arsenopyrite iron arsenic sulfide (010) surface, 8.4 Å slab / GGA-PBEsol (remark: doubtful) / work function φ 4.81 eV
In2Ga (010) surface (Fmmm), 7.2 Å slab / PW91 / work function φ 3.89 eV
tin dioxide (SnO2), slab model of the (110) surface, thickness of about 7 Å, with substitution of the outermost Sn by Nb / LDA / work function φ 5.97 eV
CoPtAuCu (Pmm2), (110) surface, 4.4 Å film / GGA-PBEsol / work function φ 5.18 eV